DFT results

β-Si<sub>3</sub>N<sub>4</sub>(0001) with NH<sub>2</sub> and NH coverages of 6.0 and 6.0 nm⁻², band of the Si-N stretch of NH2 bonded to Si (mixed with the motion of the slab's own bonds; one mode per cell) at the reacting site after the step N-H* + SiMe2(NMe2)2 → N-SiMe(NMe2)2* + CH4, lateral cell size 1.5 nm²; rev-vdW-DF2 (remark: not checked against measurements; the product may have lower forms); out-of-plane IR intensity per cell 9.8 km/mol
α-cristobalite SiO<sub>2</sub>(101) with a single-silanol density of 4.9 nm⁻², band of the O-H stretch of OH bonded to Hf and Si (one mode per cell) at the reacting site after the step Hf-O-H* + SiH3(NiPr2) → Hf-O-SiH3* + HNiPr2 (earlier: HfCl4 binds at O-H and loses Cl as HCl, then H2O replaces the grafted group's Cl with OH, releasing HCl (three times)), lateral cell size 1.6 nm²; DFT-PBEsol (remark: not checked against measurements; the product may have lower forms; rough, from few k-points); in-plane IR intensity per cell (x + y) 160 km/mol